α-cristobalite SiO2(101) with single silanols (one OH per surface Si) at 4.9 per nm², reaction O-InMe2* + O3 → O-InMe(OOOMe)* (oxidant's insertion; following O-H* + InMe3 → O-InMe2* + CH4; the grafted In is bonded to one O and one OH of the surface), 1.63 nm² surface cell by rev-vdW-DF2//r2SCAN+rVV10 (remark: not checked against measurements) → ΔE_rxn from the separated reactants to the product -2.39 eV, E(product, best site found) − E(separated reactants) -2.68 eV
quartz-type germanium dioxide, pair made of an oxygen vacancy defect and a hydrogen interstitial, q = 0, S = 1/2, approximately C1 symmetry by DD-PBE0 on HSE06 geometries (remark: this charge is never the stable one) → sum of Ge atomic spin populations 0.62 electrons, sum of H atomic spin populations 0.00 electrons, sum of O atomic spin populations 0.38 electrons
B at the Σ17 (530)[001] symmetric tilt grain boundary in bcc Mo, interstitial, 3.46 solute atoms per nm² by PBEsol + Landauer transport (remark: the same calculation in r2SCAN missed its lab check on pure metals' clean boundaries; the solute changed the boundary's structure; may not be converged) → change in specific resistance relative to the clean grain boundary -0.012 fΩ m², ASR (area-specific resistance) 0.799 fΩ m², average reflection probability R 49.7 %, G/A (Landauer) 0.6223 ×10¹⁵ S/m²
dissociation of CF3CF2CH3 into CH3CF2CF2 and F in the gas phase, parent molecule: 1,1,1,2,2-pentafluoropropane by ωB97M-V//ωB97X-D3(BJ) (remark: not checked against measurements) → bond strength (BDE, 0 K) 5.42 eV
surface reaction MoBr4* + SiCl3* ⟶ MoBr3* + SiBrCl3* on the Si-terminated tetragonal MoSi2(112) slab by harmonic transition-state theory on r2SCAN+rVV10//rev-vdW-DF2 (remark: the same calculation in rev-vdW-DF2 missed its lab check on barriers; close to its periodic image, so may depend on the cell's size; further bonds break past the saddle) → log10 k_fwd (s⁻¹ per site, unit coverages) at 200 °C -6.5, log10 k_fwd (s⁻¹ per site, unit coverages) at 300 °C -3.2, log10 k_fwd (s⁻¹ per site, unit coverages) at 400 °C -0.9, log10 kb (s⁻¹ per site, unit coverages) at 300 °C -6.7
cassiterite (tin dioxide), copper interstitial, under the most favourable growth conditions for the dopant, Δμ_Cu = 0 eV relative to the elemental phase by r2SCAN with HSE06 band edges (remark: a lower state may be missing; an unsure finite-size correction; not checked against measurements) → formation energy (charge +3, Fermi level at VBM) -2.74 eV
H3PO4-mediated Ga–O bond scission in [Ga(OH)3–OSi(OH)3]⁻ (Ga silicate cluster model) in water, with 3 extra explicit water molecules and 1 M etchant, route where the new group first attaches to the metal by LC-ωPBE-D3(BJ)/SMD//B3LYP-D4 (remark: this method missed its lab check; no saddle was found, so a constrained structure stands in for it; includes the metal's uptake of water; the metal may hold too few waters; forms with a further bridge, which can be much lower, were left out) → free energy at 25 °C of the third activated complex (cleavage of the Ga-O bond) with the separated reactants taken as zero -8.5 kJ mol⁻¹
Al/Ni-terminated NiAl(110) with adsorbed CH2CH by rev-vdW-DF2 → q_ads (Bader) -0.90 e, change in work function due to adsorption of one adsorbate per 0.94 nm² -0.32 eV, harmonic ν_max of the adsorbate 3059 cm-1